Simulation summary

1. LiAgSc2Se4 (lithium silver scandium selenide) (I-4, tetragonal): PBEsol enthalpy of formation -1.15 eV per atom